According to optB86b-vdW, a homobilayer of antiparallel GaSe-type AlSe in the AbbA BaaB configuration (stacking listed bottom to top, anions in uppercase) (remark: not checked against measurements) has a calculated energy band gap of 1.65 eV.
According to BEEF-vdW on rev-vdW-DF2 geometries, an ordered monolayer of the phosphonic acid C12H11O3P (R-PO(OH)2 → RPO3H* + ½ H2, R = biphenyl-4-yl) on clean RuAl(110) (areal density 3.19 nm⁻², 2-molecule supercell) (remark: not checked against measurements; r2SCAN+rVV10's magnetism here may be an artefact) has an energy change per molecule on reaction of the gas with the uncoated surface (negative if energy is released) of -2.05 eV and a bare-substrate work function of 4.91 eV.
At the r2SCAN level, an O atom (bonded to 1 Ga and 3 Zn; 2.78 Å from the defect) at an O vacancy with one H 3.8 Å away (charge -1; as H on metal; the missing O was bonded to 2 Ga and 1 Zn; the metals nearest to the vacant site are Zn at 1.7 Å, Ga at 1.8 Å, Zn at 2.1 Å, Zn at 2.4 Å and Zn at 2.8 Å) in amorphous Ga-Zn oxide (Ga:Zn = 1:2) (remark: not checked against measurements; a learned potential made the glass; metals trap two of the electrons, and in HSE06 such forms are almost never as stable as charge +1; without the cell's charged background, about 0.2 eV higher per unit of positive charge; with the core hole its sign may differ) shows an O 1s binding energy shift in the initial-state approximation, relative to the O mean in the pristine film of -0.20 eV and an initial-state chemical shift of the O 1s XPS binding energy from the same atom's defect-free value of 0.12 eV.
At the r2SCAN+rVV10//rev-vdW-DF2 level, the reaction Rh(C2H4)2(acac)* → Rh(CH3C(O)CHC(CH2)O)(C2H4)2* + H* on Rh(211) precovered with 11.2 H per nm² (1.78 nm² cell, acac: acetylacetonate) (remark: the same calculation in rev-vdW-DF2 missed its lab check on clean surfaces' barriers; any barrier to entering the layer is left out; the slab's lower magnetic state isn't used) shows a transition-state energy relative to the gas-phase reactant of -2.38 eV.
At the r2SCAN+rVV10 level, SF$_6$ on an initially clean (110) surface of GaAs (molecular adsorption, coverage 0.74 nm⁻²) (remark: at best metastable, as a reacted form is lower in r2SCAN+rVV10) shows a shortest nonbonded distance from F of the adsorbed species to Ga of the substrate surface of 2.75 Å and a largest Δr(S–F) upon adsorption of 0.020 Å.
According to r2SCAN, an In atom (neighbours O at 2.11, 2.12, 2.13, 2.15 and 2.25 Å; nearest metal Zn at 2.99 Å; 2.02 Å from the defect) at an O vacancy with one H 2.4 Å away (charge 0; as H on metal; the missing O was bonded to 2 In and 2 Zn; the metals nearest to the vacant site are In at 1.8 Å, In at 2.0 Å, In at 2.5 Å, Zn at 2.5 Å and Zn at 2.8 Å) in amorphous oxide with a metal composition of In:Ga:Zn = 5:1:6 (remark: a learned potential made the glass; it may ionize in a larger cell; this form is never the stable one in HSE06) has a s-projected atomic spin population (PAW sphere) of 0.027 electrons, a l = 1 projected spin population in the atom's PAW augmentation sphere of 0.030 electrons and a d spin density integrated over the atom's PAW sphere of 0.012 electrons.
At the r2SCAN+rVV10 level, HBr adsorbed on Ge(110), with one H on each top Ge atom (coverage 0.74 per nm², intact) (remark: not checked against measurements) shows an E$_{ads}$ (negative for stable adsorption) of -0.16 eV.
According to r2SCAN, a Ga atom (bonded to 4 O; to 5 O without the defect; 2.04 Å from the defect) at an O vacancy (charge +2; the missing O was bonded to 3 Ga; nearest metals Ga at 2.0 Å, Ga at 2.0 Å, Ga at 2.3 Å, Ga at 2.8 Å and Ga at 3.0 Å) in amorphous InGaO_x (In/Ga = 1/5) (remark: such values missed their lab check; a learned potential made the glass) has a ⁷¹Ga quadrupole coupling constant (C_Q) of 16.8 MHz and an electric field gradient asymmetry parameter of 0.85.
At the ωB97M-V/SMD//B3LYP-D4 level, aqueous Si-N scission with H$_2$F$_3$⁻ as the etching species (Si(CH$_3$)$_3$-NHSiH$_3$ cluster for SiCN) (direct mechanism with no adduct intermediate, 3 additional explicit waters, etchant concentration 1 mol/L) (remark: this method missed its lab check) shows a G$_{rel}$ of the reactant complex (RC) at 25 °C, with the infinitely separated reactants set to zero of 17.3 kJ/mol, a ΔG$_{TS}$ vs. isolated reactants (Si–F formation + Si–N scission + H transfer, T = 25 °C) of 52.2 kJ/mol and a ΔG(separated reactants → product complex) at 25 °C of -8.7 kJ/mol.
According to DD-r2SCAN, the point defect Ir$_{\mathrm{Zr}}$ in monoclinic zirconia [P2$_1$/c, No. 14] (net spin moment: 0 μB for charge -1, 1 μB for charge -2) (remark: a lower electronic state was found; one charge is never the lowest (negative U); the host also self-traps holes; such values missed their lab check) has a vertical emission energy for recombination of a valence band hole with the defect in charge state -2 of 1.62 eV.
According to PBEsol on HSE06 geometries, the Mg$_{\mathrm{Hf}}$–Ti$_{\mathrm{Hf}}$ complex in ordered Hf$_{0.5}$Zr$_{0.5}$O$_2$ [Pc, No. 7] (polar orthorhombic phase, Hf and Zr in alternate (001) planes, charge -1, spin 1/2, about C1 symmetry, nucleus: Ti with 7 O at 1.78 to 2.57 Å, part of the defect, 3.8 Å from the atom with the most spin) (remark: not checked against measurements; this charge is never the stable one) has a nuclear quadrupole coupling constant C$_Q$ of ⁴⁷Ti of -32.0 MHz.
According to r2SCAN, an O atom (bonded to 3 In and 1 Zn at 2.10 to 2.23 Å) in amorphous oxide with a metal composition of In:Ga:Zn = 3:1:1 (no defects, quench #8) (remark: such values missed their lab check; a learned potential made the glass) has a C_Q(¹⁷O) of -2.62 MHz and an electric field gradient asymmetry parameter of 0.46.
At the harmonic transition-state theory on optB88-vdW//rev-vdW-DF2 level, dissociation of adsorbed CH$_3$O into HCHO* and H* on Si-terminated Mo$_5$Si$_3$(110) (remark: the same calculation in rev-vdW-DF2 missed its lab check on barriers) shows a base-10 logarithm of the forward reaction rate constant in s⁻¹ at 200 °C of -2.6, a base-10 logarithm of the forward reaction rate constant in s⁻¹ at 300 °C of 0.1, a base-10 logarithm of the forward reaction rate constant in s⁻¹ at 400 °C of 2.0 and a log₁₀(k_−1/s⁻¹), reverse step, per site with θ = 1 for each reacting adsorbate, T = 300 °C of 0.4.
According to RPBE-D3//r2SCAN+rVV10, Ta(NMe2)5 adsorbed on aminated monoclinic HfO2(001), with 3.8 bridging NH2 and 3.8 bridging OH per nm² (molecular adsorption, coverage 0.95 nm⁻²) (remark: not checked against measurements; the surface is metastable, as it has a lower form) has an E$_{ads}$ (negative for stable adsorption) of -1.16 eV.
According to r2SCAN ΔSCF on r2SCAN+rVV10 geometries, a surface W atom (bonded to 10 W, and to B of the adsorbate; level with the adsorbate-free surface's top heavy atom) beside the adsorbed product of the step BH3 → BH2* + H* on clean W(110) surface (adsorbed at a surface density of 0.88 × 10¹⁴ per cm²) (remark: its lab check passed, but had no case like this; the product may have lower forms) has a binding energy of the W 4f7/2 photoemission line (zero at the Fermi level, calibrated using one measured line) of 31.22 eV, a W 4f7/2 CLS relative to the substrate component of -0.17 eV, an initial-state component of the W 4f7/2 binding energy shift with respect to the substrate line of -0.02 eV and a W 4f7/2 final-state shift vs. the substrate line of -0.15 eV.
At the ωB97M-V/C-PCM//B3LYP-D4 level, the aqueous cleavage of the In-N bond of In(OH)2(H2O)-NHIn(OH)2(H2O) (a cluster model of InN) by HCl (3 further explicit waters, etchant at 1 mol/L, its parts already together, a path on which the metal first binds the new group) (remark: this method missed its lab check; the metal has fewer neighbors than in many solids, so may react far more easily than its film; the metal may hold too few waters; ωB97M-V's barriers on metals are below measured ones; forms with a further bridge, which can be much lower, were left out) shows a Gibbs energy of activation at 25 °C taken as the largest increase from the reactants or any preceding minimum of 63.0 kJ/mol and a log10 of the per-bond transition state theory rate in s⁻¹ at 25 °C with 1 M preformed etchant complex of 1.8.
At the LAK + Landauer transport level, Mg at the Σ = 9 (114)[1$\bar{1}$0] symmetric tilt grain boundary in fcc Cu (sitting substitutionally on Cu positions, solute excess counted as 0.92 solute atoms per nm²) (remark: the same calculation in r2SCAN missed its lab check on pure metals' clean boundaries; a lower structure may exist; may not be converged) shows a change in specific resistance relative to the clean grain boundary of 0.007 fΩ m², an AR of 0.129 fΩ m², an electron reflection coefficient R (mean) of 12.7 % and an area-normalised Landauer conductance, G/A of 0.9865 ×10¹⁵ S/m².
According to HSE06, Pt on Ge's site in Ge4SeS3 [P-1] (an ordered alloy, on the 2i site with 2 S + 1 Se neighbours at a mean 2.48 Å) (remark: spin-orbit coupling matters here, and is left out; less sure for a partly filled d or f shell) has a (0/2-) transition level above the valence band of 0.85 eV and a (0/2-) transition level below the conduction band of 0.79 eV.
At the harmonic transition-state theory on optB88-vdW//rev-vdW-DF2 level, the reaction Ti(CH3)(NH2)Cp2* + H* → Ti(NH2)Cp2* + CH4* on N/Ti-terminated TiN(100) (remark: the same calculation in rev-vdW-DF2 missed its lab check on barriers) shows a log10 of the forward rate coefficient in s⁻¹ per surface site at 200 °C, for unit coverages of the reactants of 2.2, a log10 of the forward rate coefficient in s⁻¹ per surface site at 300 °C, for unit coverages of the reactants of 4.1, a log10 of the forward rate coefficient in s⁻¹ per surface site at 400 °C, for unit coverages of the reactants of 5.4 and a log₁₀(k_−1/s⁻¹), reverse step, per site with θ = 1 for each reacting adsorbate, T = 300 °C of -10.6.
At the r2SCAN+rVV10 level, Li-doped wurtzite ZnO with 4.17% cation substitution and compensating O vacancies on 2.08% of O sites (0 GPa, Zn$_{46}$Li$_2$O$_{47}$ quasirandom supercell, single configuration, one polar domain) (remark: not checked against measurements) shows an elastic stiffness constant C$_{11}$ of 194 GPa, an elastic stiffness constant C$_{12}$ of 123 GPa, an elastic stiffness constant C$_{13}$ of 108 GPa, an elastic stiffness constant C$_{33}$ of 201 GPa and an elastic stiffness constant C$_{44}$ of 34 GPa.
According to r2SCAN, an ordered alloy formed by replacing 1 out of every 4 Al atoms with B in aluminum nitride [P6$_3$mc, No. 186] (wurtzite structure, neutral Al3BN4 cell of symmetry Cm, B fills whole (0001) planes, in tension along [0001], other stresses relaxed) (remark: the cell distorts with no load, and only one orientation of that was followed; B has broken a bond, so the cell is no longer wurtzite) has a transverse strain along [$\bar{1}$2$\bar{1}$0] at 1% tensile strain of -0.2 %, a transverse strain along [$\bar{1}$2$\bar{1}$0] at 2.5% tensile strain of -0.4 %, a transverse strain along [$\bar{1}$2$\bar{1}$0] at 5% tensile strain of -0.7 %, a transverse strain along [$\bar{1}$2$\bar{1}$0] at 7.5% tensile strain of -0.9 %, a transverse strain along [$\bar{1}$2$\bar{1}$0] at 10% tensile strain of -1.0 % and a transverse strain along [$\bar{1}$2$\bar{1}$0] at 12.5% tensile strain of -1.2 %.
At the rev-vdW-DF2//r2SCAN+rVV10 level, EtSH adsorbed on bare 4H-SiC(11-20) (coverage 0.93 per nm², reacted: split into C2H5S (on Si) and H (on C), 1 S-H bond opened) (remark: the same calculation in r2SCAN+rVV10 missed its lab check; other products may be lower) shows an adsorption energy with surface reaction, referenced to the gas-phase molecule (exothermic negative) of -3.04 eV.
According to HSE06 ΔSCF on r2SCAN+rVV10 geometries, a C atom (in C4H10AlO4; bonded to 3 H and Al) of the adsorbed product of the step O-AlMe(OiPr)* + O3 → O-AlMe(OCMe2-OOOH)* (earlier: AlMe2(OiPr) monomer binds at O-H and loses Me as CH4) on hydroxylated α-Al2O3(0001), with 15.3 bridging OH per nm² (coverage 0.73 per nm²) (remark: its lab check passed, but had no case like this; the product may have lower forms) has a C 1s BE (vs. E$_{vac}$ of the adsorbate-free surface, one-point calibration to experiment) of 287.35 eV.
At the ωB97M-V//ωB97X-D3(BJ) level, the gas-phase reaction ReF6 + H2O2 → Re(OOH)F5 + HF shows a ratio of the Eckart tunneling-corrected to the uncorrected rate constant for the highest TS at 100 °C of 1, a ratio of the Eckart tunneling-corrected to the uncorrected rate constant for the highest TS at 200 °C of 1, a ratio of the Eckart tunneling-corrected to the uncorrected rate constant for the highest TS at 300 °C of 1 and a ratio of the Eckart tunneling-corrected to the uncorrected rate constant for the highest TS at 400 °C of 1.
At the r2SCAN ΔSCF on r2SCAN+rVV10 geometries level, a Cl atom (bonded to W; Cl-W 2.26 Å) of intact adsorbed WOCl4 on Ir(111), with a quarter layer of O in fcc hollows (2×2) (coverage 0.98 per nm²) (remark: not checked against measurements; partly dissociated, with a bond stretched by over 18%; at best metastable, as a reacted form is lower; a bond of the surface opens) shows a BE(Cl 2p3/2) + Φ(adsorbate-free surface) − BE(Cl 2p3/2, Cl bonded to W in WOCl$_4$ gas) of -2.14 eV, a Cl 2p3/2 BE shift, initial-state part (adsorbate-free surface WF added, reference: Cl bonded to W in gas-phase WOCl$_4$) of -0.49 eV and an electronic relaxation part of the work-function-corrected chlorine 2p3/2 XPS shift vs. Cl attached to W in WOCl$_4$ vapour (Φ of the adsorbate-free surface added) of -1.65 eV.
According to rev-vdW-DF2, an adlayer of TiCp on Si/Ti-terminated C54-TiSi2(131) (axes a < b < c) (lateral cell area: 1.84 nm²) has a work function at an adsorbate density of 2.2 nm⁻² of 3.68 eV, an average Bader charge per adsorbate at a coverage of 2.2 nm⁻² of 0.51 e, a work function at an adsorbate density of 2.7 nm⁻² of 3.54 eV, an average Bader charge per adsorbate at a coverage of 2.7 nm⁻² of 0.45 e, a work function at an adsorbate density of 3.3 nm⁻² of 3.71 eV and an average Bader charge per adsorbate at a coverage of 3.3 nm⁻² of 0.48 e.
At the r2SCAN level, zinc blende Al$_{0.75}$Sc$_{0.25}$N co-doped with 2.08% Mg and 2.08% Zr on the cation sites (zero stress, one Al$_{34}$Sc$_{12}$ZrMgN$_{48}$ special quasirandom structure (SQS)) (remark: the same calculation in HSE06 missed its lab check) shows a calculated energy band gap (counting any defect levels) of 3.04 eV.
At the r2SCAN + T-matrix and Boltzmann transport level, interstitial Al in zinc-blende InAs [F-43m] (charge +3, no free-carrier scattering, 1e20 defects/cm³) (remark: this method missed its lab check on dopants that give free carriers; the defect's scattering is probably a little low; the host's gap nearly or wholly closes in this functional) shows a κ$_L$ (300 K, massless defect, IFC perturbation only) of 13.7 W/(m·K).
At the HSE06 level, Au adatom on a freestanding BiOCl monolayer (remark: the same atoms are lower as another defect; such values missed their lab check) shows a (+/-) transition level above the valence band of 3.02 eV, a (+/-) transition level below the conduction band of 0.75 eV and a (+1/-1) charge transition level relative to the vacuum level of -5.15 eV.
At the HSE06 on r2SCAN geometries level, an O atom (bonded to 2 Ga and 1 Zn; 2.92 Å from the defect) at an O vacancy (charge +2; the missing O was bonded to 1 In, 1 Ga and 2 Zn; nearest metals Zn at 2.2 Å, Zn at 2.4 Å, Ga at 2.5 Å, In at 2.6 Å and Ga at 3.5 Å) in amorphous InGaZnO4 (remark: such values missed their lab check; a learned potential made the glass) shows a C_Q(¹⁷O) of 5.93 MHz.
According to DD-RSH-CAM, Gd on Sn's site in Zn2SnO4 [P4122] (remark: a charge may not be stable; this method missed its lab check on levels) has a zero-phonon line (ZPL) for electron capture at q = 0 of 2.88 eV, a structural relaxation energy after a defect of charge 0 captures an electron of 1.48 eV, a mean phonon energy ħω for electron capture at q = 0 of 44 meV, a lower-bound estimate of the Huang–Rhys parameter S for electron trapping in charge state 0 of 33.7, a classical electron capture barrier ΔE$_b$ (initial charge 0) of 0.33 eV and a PL peak position for radiative electron capture by the 0 charge state of 1.40 eV.
According to TASK, H-decorated S_Si near the interface of SiO$_2$ on Si(001), interface model 3 (Si side of interface 1, d = 3.7 Å) (remark: one site in one model; shallow levels aren't counted) has a stable charge state q for E$_F$ = E$_V$ (Si) of 1 e and an equilibrium charge state at E$_F$ = E$_C$ in Si of 0.00 e.